monoclinic Ag2N2C2SO (Pm) / r2SCAN meta-GGA (remark: doubtful: it includes the strain energy of another functional's geometry) / energy of mixing from AgNCO and AgNCS in the P21/m structure: 32.8 meV/atom